## Al₃Ni₂ [P3̄m1], zinc diffusion by exchange with a vacancy, replacing nickel, with a nickel-site vacancy as its partner
optB86b-vdW on r²SCAN geometries results
remark: not checked against measurements
solute–vacancy binding energy (positive = attractive): 0.11 eV